Simulation summary

crystal	symmetry	method	V/N [Å3/atom]
Mg2Cd3Hg3S8	P222	DFT-r2SCAN	24.9